{"formula": "MgCu2SiS4", "sg": "Pmn21", "case": "Pd_Si, 1 out of 4", "xc": "r2SCAN+rVV10", "substitution energy E_sub [eV]": 2.97}
{"formula": "Mo5RuPtAl intermetallic", "sg": "Pmm2", "case": "Ag_Pt, 1 out of 4", "xc": "SCAN+rVV10", "density of states N(E) averaged over approximately EF ± 0.4 eV [states/eV per atom]": 0.567}
{"formula": "ordered CdS0.4Se0.6", "sg": "Cm", "case": "neutral v_S (site 2 of 2), relative to the pure elements, supercell of 30 atoms", "xc": "LDA", "defect formation energy [eV]": 2.83}
{"formula": "calcium lead oxide (CaPbO3)", "sg": "Pnma", "case": "(001) facet, 11.3-Å-thick slab", "xc": "r2SCAN", "γ_surf [J/m^2]": 1.07}